Simulation summary

Within MACE-MPA-0 (machine-learned potential), a neutral Sr vacancy (next to 3 Ba and 5 Sr) in Ba2Sr7 (P-3m1) (36-atom cell, Ba-rich) is found to have an E_f of 0.74 eV.
W substituting for In (site 2 of 2) in gamma-InSe (R3m) (1 in 14) was studied in MS-PBEl (remark: doubtful: the moment doesn't fit the electron count, so bands are partly filled on this k-mesh), where its total magnetization of the cell equals 1.251 μB and its largest atomic spin magnetic moment equals 0.876 μB.
Within PBEsol, the Pb2HgS2I2 (010) surface (C2/m) (slab thickness = 6.6 Å) is found to have a VBM depth below vacuum of 5.43 eV.
Within r2SCAN+rVV10, CoCr2Se4 (cobalt chromium selenide) (C2/m) is found to have a calculated electronic band gap of 0.00 eV.
Cu2CdGeS2Te2 (P1) was studied in MACE-MPA-0 (machine-learned potential), where its atomic volume equals 24.8 Å^3/atom.
Within vdW-DF2, Fe12GaSn (P2/m) (remark: doubtful: it includes the strain energy of another functional's geometry) is found to have a formation enthalpy of 0.08 eV per atom.
Within PBEsol, a neutral Ga vacancy in In2GaPSb2 (I-4m2) (30-atom cell, from the pure elements) is found to have an E_f of 2.14 eV.
Within r²SCAN, a neutral Ga antisite on the Zn site (GaZn) in Sr-Y-Zn-Ga compound SrYZn2Ga2 (P-3m1) (pure-element reservoirs, 24-atom supercell) is found to have an E_f of -0.17 eV.
A Cd substitutional on Cu (CdCu) in AgCu2O4 (silver copper oxide) (C2/c) (1 out of 8) was studied in AM05 (remark: doubtful: it includes the strain energy of another functional's geometry), where its energy of substitution equals 0.23 eV.
A (110)-oriented surface of Ta-Ru compound Ta3Ru (Fm-3m) (slab thickness = 4.5 Å) was studied in TASK, where its E_vac − EF equals 4.05 eV.
Within r²SCAN, a neutral Cu antisite on the S site (CuS) in pyrite-type copper disulfide (cell size N_atoms = 24) is found to have a maximum host-atom displacement of 0.154 Å.
A (11-20)-oriented surface of GaAl2As3 (gallium aluminum arsenide) (P3m1) (slab thickness = 8.0 Å) was studied in PBEsol+D3(BJ) (remark: doubtful: it includes the strain energy of another functional's geometry), where its surface energy equals 1.03 J m-2.
A (101)-oriented surface of Hf4AlP (hafnium aluminum phosphide) (P4/mcc) (slab thickness = 8.2 Å) was studied in PBEsol, where its calculated electronic band gap equals 0.00 eV.
Within r2SCAN+D3(BJ)+SOC, Mo4ReS8Se2 (Cm) (remark: doubtful: it includes the strain energy of another functional's geometry) is found to have a formation enthalpy of -0.87 eV per atom.
A (100)-oriented surface of Mg4ScSe5 (magnesium scandium selenide) (I4/mmm) (slab thickness = 3.8 Å) was studied in HSE06, where its calculated electronic band gap equals 0.00 eV.
In5N2As3 (Cm) was studied in MS-PBEl, where its N(E) within ~0.4 eV of EF equals 0.049 states/eV per atom.
Within HSE06, the neutral O vacancy (VO) (site 1 of 3) in SrHfP2O8 (C2/m) (cell size N_atoms = 36) is found to have an average outward movement of the atoms coordinating the defect site of -0.379 Å and a maximum host-atom displacement of 0.406 Å.
the Pd-Cu-In compound Pd2CuIn (P3m1) was studied in PBEsol (remark: without LO-TO splitting), where its highest Γ-point phonon frequency equals 235 cm⁻¹.
Within HSE06, Sc6GeTe3S2 (C2) is found to have a formation enthalpy of -1.47 eV per atom.
A (100)-oriented surface of SrAuP (strontium gold phosphide) (I41md) (slab thickness = 8.5 Å) was studied in SG4, where its E_vac − EF equals 3.04 eV.
the Sc-Ru-In compound Sc5Ru4In (P4/mmm) was studied in PET-MAD-S 1.6 (machine-learned potential), where its bulk modulus B0 equals 105 GPa.
Si3C4 (Imm2) was studied in HSEsol, where its N(E) within ~0.4 eV of EF equals 0.092 states/eV per atom.
Within HSE06, the Ta-Ni compound TaNi (P4/nmm) is found to have a calculated electronic band gap of 0.00 eV.
Within rev-vdW-DF2, AlInSi2S6 (P312) is found to have a formation enthalpy of -0.80 eV per atom.
Be3CdS4 (beryllium cadmium sulfide) (P-43m) was studied in SCAN0, where its calculated electronic band gap equals 5.13 eV.
the hcp tin (0001) surface (slab thickness = 10.7 Å) was studied in r²SCAN, where its N(E) within ~0.2 eV of EF equals 0.517 states/eV per atom.
CdPbO3 (cadmium lead oxide) (R-3) was studied in r²SCAN (remark: doubtful: the gap is so narrow that the bands may be inverted), where its direction-averaged hole mass mh (harmonic mean) equals 1.985 m_0.
A P substitutional on Zn (PZn) in zinc aluminate spinel (1 out of 8) was studied in r²SCAN, where its total magnetization of the cell equals 1 μB and its largest atomic spin magnetic moment equals 0.253 μB.
the HZO (110) surface (I41/amd) (slab thickness = 5.3 Å) was studied in HSE12s, where its electron affinity equals 1.52 eV.
the Ru-Rh-Pt compound RuRh2Pt (I-4m2) was studied in PBEsol, where its N(E) within ~0.2 eV of EF equals 1.180 states/eV per atom, its average Fermi velocity equals 4.482 10⁵ m/s, its G_VRH equals 179.2 GPa, its E_Hill equals 450.4 GPa, its second-order elastic constant C11 equals 489.6 GPa and its second-order elastic constant C12 equals 216.7 GPa.
A (100)-oriented surface of Mo-Pt compound MoPt4 (I4/m) (slab thickness = 15.5 Å) was studied in HSE06, where its E_vac − EF equals 5.21 eV.
Within WC, the selenium (111) surface (Pm-3m) (slab thickness = 12.9 Å) is found to have a surface energy of 0.44 J m-2. Experiment gives Se (P3121) a mean surface energy of 0.291 J/m² (sessile drop).